Calculations on Pd at a substitutional site (Pd(C)) in diamond (C) (defect charge +1, spin magnetic moment 1 μB) with HSE06 (remark: rough, as its spin state depends on the k-points) yield a shortest Pd–C distance around Pd (×4) of 1.84 Å and a Pd–C stretching force constant for the 4 nearest C neighbors of 27.3 eV/Å².